First-principles data

[r2SCAN] intermetallic PdCu5Au2 [I4/mmm]: states at Fermi level with spin-orbit coupling = 0.27 per eV per atom